Computed values

We ran ωB97X-D3(BJ) on gaseous Mn(OAc)⁻ (sextet, anion of: (acetato)manganese) and found that its shortest centre–ligand Mn–O bond distance is 2.405 Å, its longest Mn–O distance from the central atom to a ligand is 2.420 Å and its angle subtended at Mn by two O atoms is 55 degrees.